Calculated properties

According to MACE-MPA-0 (machine-learned potential), Pt2CdBaO6 [Amm2] (remark: doubtful: the cell is unstable against strain in DFT) has a shear modulus (Hill average) of 30.08 GPa, a Young's modulus (Hill average) of 83.08 GPa, a Poisson's ratio (Hill average) of 0.381, a longitudinal speed of sound in a polycrystal of 4.101 km/s, a transverse speed of sound in a polycrystal of 1.798 km/s and an elastic Debye temperature of 256.2 K.
According to PET-OMAD-S (machine-learned potential), Co4Si3Ge5 [P-43m] has a shear modulus (Hill average) of 57.36 GPa, a Young's modulus (Hill average) of 153.3 GPa, a highest zone-centre vibration of the computed cell of 318.7 cm⁻¹, an energy of mixing from CoSi2 and CoGe2 in the Fm-3m structure of 27.75 meV/atom, a Poisson's ratio (Hill average) of 0.336 and a longitudinal speed of sound in a polycrystal of 5.801 km/s.
At the PET-MAD-S 1.6 (machine-learned potential) level, KBa2TlI6 [R3] shows a shear modulus (Hill average) of 2.55 GPa, a Young's modulus (Hill average) of 7.15 GPa, an elastic constant C11 of 16.22 GPa, an elastic constant C12 of 11.96 GPa, an elastic constant C13 of 10.75 GPa and an elastic constant C33 of 12.83 GPa.
At the HISS level, LuRb3Br4Cl2 [P-1] shows a shear modulus (Hill average) of 5.64 GPa, a Young's modulus (Hill average) of 14.81 GPa, a highest zone-centre vibration of the computed cell of 249.5 cm⁻¹, an energy of mixing from Rb3LuCl6 and Rb3LuBr6 in the R-3 structure of -6.205 meV/atom, a Poisson's ratio (Hill average) of 0.313 and a longitudinal speed of sound in a polycrystal of 2.409 km/s.
At the PET-OMat-S (machine-learned potential) level, SnSiS4 [I-4] shows a shear modulus (Hill average) of 10.83 GPa, a Young's modulus (Hill average) of 26.47 GPa, an elastic constant C11 of 31.27 GPa, an elastic constant C12 of -1.39 GPa, an elastic constant C13 of 15.64 GPa and an elastic constant C33 of 28.89 GPa.
At the DFT (r2SCAN) level, Bi4PtPd3Lu4 [P-43m] shows a shear modulus (Hill average) of 42.43 GPa, a Young's modulus (Hill average) of 110.5 GPa, an elastic constant C11 of 143.6 GPa, an elastic constant C12 of 68.25 GPa, an elastic constant C44 of 45.96 GPa and a Poisson's ratio (Hill average) of 0.303.
According to DFT (PBEsol), Sc2RuZn2 [I4/mmm] has a shear modulus (Hill average) of 56.93 GPa, a Young's modulus (Hill average) of 144.8 GPa, an elastic constant C11 of 199.1 GPa, an elastic constant C12 of 58.63 GPa, an elastic constant C13 of 78.20 GPa and an elastic constant C33 of 132.1 GPa.
According to MACE-MPA-0 (machine-learned potential), YHOSe [P2_1/m] has a shear modulus (Hill average) of 26.65 GPa, a Young's modulus (Hill average) of 69.23 GPa, a Poisson's ratio (Hill average) of 0.299, a longitudinal speed of sound in a polycrystal of 4.561 km/s, a transverse speed of sound in a polycrystal of 2.443 km/s and an elastic Debye temperature of 314.7 K.
According to PET-OMat-S+D3(BJ) (machine-learned potential), MgCd3HgTe5 [R3m] has a shear modulus (Hill average) of 10.75 GPa, a Young's modulus (Hill average) of 29.46 GPa, an elastic constant C11 of 56.43 GPa, an elastic constant C12 of 30.96 GPa, an elastic constant C13 of 26.89 GPa and an elastic constant C33 of 59.81 GPa.
At the MACE-MPA-0 (machine-learned potential) level, TaHfB4 [Immm] shows a shear modulus (Hill average) of 236.8 GPa, a Young's modulus (Hill average) of 553.8 GPa, a Poisson's ratio (Hill average) of 0.170, a longitudinal speed of sound in a polycrystal of 7.163 km/s, a transverse speed of sound in a polycrystal of 4.518 km/s and an elastic Debye temperature of 696.3 K.
According to DFT (PBEsol), AlGa3BAs5 [R3m] has a shear modulus (Hill average) of 45.54 GPa, a Young's modulus (Hill average) of 114.0 GPa, an elastic constant C11 of 136.8 GPa, an elastic constant C12 of 46.38 GPa, an elastic constant C13 of 38.63 GPa and an elastic constant C33 of 171.1 GPa.
At the PET-MAD-S 1.6 (machine-learned potential) level, Al2GaNP2 [Cm] shows a shear modulus (Hill average) of 67.42 GPa, a Young's modulus (Hill average) of 167.3 GPa, a Poisson's ratio (Hill average) of 0.240, a Vickers hardness (empirical estimate) of 10.18 GPa, a longitudinal speed of sound in a polycrystal of 7.688 km/s and a transverse speed of sound in a polycrystal of 4.494 km/s.
According to DFT (PBEsol), Hg2Cd4SSe5 [P3m1] has a shear modulus (Hill average) of 14.61 GPa, a Young's modulus (Hill average) of 40.12 GPa, an elastic constant C11 of 73.09 GPa, an elastic constant C12 of 45.60 GPa, an elastic constant C13 of 38.32 GPa and an elastic constant C33 of 83.63 GPa.
According to PET-OMat-S (machine-learned potential), In2Zn6N [Fm-3m] has a shear modulus (Hill average) of 6.76 GPa, a Young's modulus (Hill average) of 19.55 GPa, an elastic constant C11 of 73.07 GPa, an elastic constant C12 of 53.00 GPa, an elastic constant C44 of 5.16 GPa and a Poisson's ratio (Hill average) of 0.445.
At the PET-OMAD-S (machine-learned potential) level, KRhSe2 [R-3m] shows a shear modulus (Hill average) of 25.85 GPa, a Young's modulus (Hill average) of 66.99 GPa, an elastic constant C11 of 116.0 GPa, an elastic constant C12 of 40.45 GPa, an elastic constant C13 of 38.08 GPa and an elastic constant C33 of 57.90 GPa.
According to PET-OMAD-S (machine-learned potential), Cd7MgSSe7 [P3m1] has a shear modulus (Hill average) of 14.06 GPa, a Young's modulus (Hill average) of 38.63 GPa, an elastic constant C11 of 70.29 GPa, an elastic constant C12 of 44.26 GPa, an elastic constant C13 of 37.11 GPa and an elastic constant C33 of 80.90 GPa.
At the PET-OMat-S (machine-learned potential) level, AlGaY3N5 [R3m] shows a shear modulus (Hill average) of 34.61 GPa, a Young's modulus (Hill average) of 94.67 GPa, an elastic constant C11 of 180.8 GPa, an elastic constant C12 of 83.35 GPa, an elastic constant C13 of 75.64 GPa and an elastic constant C33 of 249.7 GPa.
According to SevenNet-l3i5 (machine-learned potential), HfTaNbIr [F-43m] has a shear modulus (Hill average) of 33.75 GPa, a Young's modulus (Hill average) of 96.11 GPa, an elastic constant C11 of 250.8 GPa, an elastic constant C12 of 190.7 GPa, an elastic constant C44 of 36.45 GPa and a Poisson's ratio (Hill average) of 0.424.
At the SevenNet-l3i5 (machine-learned potential) level, Li5LuF8 [I-4m2] shows a shear modulus (Hill average) of 35.32 GPa, a Young's modulus (Hill average) of 90.94 GPa, an elastic constant C11 of 126.7 GPa, an elastic constant C12 of 40.80 GPa, an elastic constant C13 of 41.17 GPa and an elastic constant C33 of 142.6 GPa.
At the PET-OMAD-S (machine-learned potential) level, CuIr3 [Pmmm] shows a shear modulus (Hill average) of 158.5 GPa, a Young's modulus (Hill average) of 403.8 GPa, a Poisson's ratio (Hill average) of 0.274, a longitudinal speed of sound in a polycrystal of 5.078 km/s, a transverse speed of sound in a polycrystal of 2.835 km/s and an elastic Debye temperature of 394.9 K.
At the PET-OMAD-S (machine-learned potential) level, GaAl4As3P2 [R3m] shows a shear modulus (Hill average) of 37.95 GPa, a Young's modulus (Hill average) of 96.91 GPa, an elastic constant C11 of 131.1 GPa, an elastic constant C12 of 47.11 GPa, an elastic constant C13 of 38.72 GPa and an elastic constant C33 of 139.4 GPa.
According to PET-OMat-S (machine-learned potential), AlInSc2N4 [Cm] has a shear modulus (Hill average) of 119.1 GPa, a Young's modulus (Hill average) of 296.1 GPa, a Poisson's ratio (Hill average) of 0.243, a longitudinal speed of sound in a polycrystal of 8.097 km/s, a transverse speed of sound in a polycrystal of 4.717 km/s and an elastic Debye temperature of 697.2 K.
According to PET-OMAD-S (machine-learned potential), In2Pt3S2 [R-3m] (remark: doubtful: the cell is unstable against strain in DFT) has a shear modulus (Hill average) of 18.00 GPa, a Young's modulus (Hill average) of 50.38 GPa, an elastic constant C11 of 100.8 GPa, an elastic constant C12 of 88.13 GPa, an elastic constant C13 of 56.20 GPa and an elastic constant C33 of 152.8 GPa.
According to PET-OMat-S (machine-learned potential), RbLiTlSb [R3m] has a shear modulus (Hill average) of 8.34 GPa, a Young's modulus (Hill average) of 21.09 GPa, an elastic constant C11 of 35.84 GPa, an elastic constant C12 of 13.68 GPa, an elastic constant C13 of 6.85 GPa and an elastic constant C33 of 18.00 GPa.
According to DFT (PBEsol), CdHg4S3Te2 [Cm] has a shear modulus (Hill average) of 14.68 GPa, a Young's modulus (Hill average) of 40.16 GPa, a highest zone-centre vibration of the computed cell of 273.9 cm⁻¹, a Poisson's ratio (Hill average) of 0.368, a longitudinal speed of sound in a polycrystal of 3.090 km/s and a transverse speed of sound in a polycrystal of 1.413 km/s.
According to MACE-MPA-0 (machine-learned potential), SnNiCdSe4 [I-4] (remark: not the ground state) has a shear modulus (Hill average) of 12.31 GPa, a Young's modulus (Hill average) of 31.54 GPa, an elastic constant C11 of 34.99 GPa, an elastic constant C12 of 21.33 GPa, an elastic constant C13 of 19.43 GPa and an elastic constant C33 of 28.22 GPa.
At the PET-OMAD-S (machine-learned potential) level, InAlSe2 [Cc] shows a shear modulus (Hill average) of 14.50 GPa, a Young's modulus (Hill average) of 36.25 GPa, a Poisson's ratio (Hill average) of 0.250, a longitudinal speed of sound in a polycrystal of 2.996 km/s, a transverse speed of sound in a polycrystal of 1.730 km/s and an elastic Debye temperature of 193.8 K.
According to MACE-MPA-0 (machine-learned potential), AgRb4CsO2Te [P4/mmm] has a shear modulus (Hill average) of 8.61 GPa, a Young's modulus (Hill average) of 22.36 GPa, an elastic constant C11 of 31.94 GPa, an elastic constant C12 of 8.51 GPa, an elastic constant C13 of 11.15 GPa and an elastic constant C33 of 43.39 GPa.
According to PET-OMat-S (machine-learned potential), ZrNbCN [Pmma] has a shear modulus (Hill average) of 132.4 GPa, a Young's modulus (Hill average) of 336.2 GPa, a Poisson's ratio (Hill average) of 0.269, a longitudinal speed of sound in a polycrystal of 7.530 km/s, a transverse speed of sound in a polycrystal of 4.232 km/s and an elastic Debye temperature of 615.8 K.
According to PET-MAD-S 1.6 (machine-learned potential), Cd3HgZn3Te7 [R3m] has a shear modulus (Hill average) of 16.79 GPa, a Young's modulus (Hill average) of 44.38 GPa, an elastic constant C11 of 66.34 GPa, an elastic constant C12 of 28.75 GPa, an elastic constant C13 of 26.29 GPa and an elastic constant C33 of 77.84 GPa.
At the SevenNet-0 (machine-learned potential) level, LiKMoO4 [I-4] shows a shear modulus (Hill average) of 6.95 GPa, a Young's modulus (Hill average) of 18.99 GPa, an elastic constant C11 of 34.99 GPa, an elastic constant C12 of 17.78 GPa, an elastic constant C13 of 19.86 GPa and an elastic constant C33 of 29.11 GPa.
At the SevenNet-l3i5 (machine-learned potential) level, InAl3ZnCdO8 [Cm] shows a shear modulus (Hill average) of 36.39 GPa, a Young's modulus (Hill average) of 101.4 GPa, a highest zone-centre vibration of the computed cell of 750.1 cm⁻¹, an energy of mixing from CdZnIn4O8 and CdZnAl4O8 in the R3m structure of 54.45 meV/atom, a Poisson's ratio (Hill average) of 0.394 and a longitudinal speed of sound in a polycrystal of 6.278 km/s.